O at the Σ5 (001) twist grain boundary in fcc Rh, interstitial, 1.38 solute atoms per nm² by r2SCAN meta-GGA -> minimum O-Rh distance 1.94 angstrom, oxygen solute charge by Bader partitioning -0.87 e, grain boundary expansion relative to the clean boundary, measured along the boundary normal 0.07 angstrom